Simulation summary

Task: estimate the PET-OMAD-S+D3(BJ) (machine-learned potential) result for In2Al4AsPSb4 (P3m1).
Answer: energy of formation -0.1 eV per atom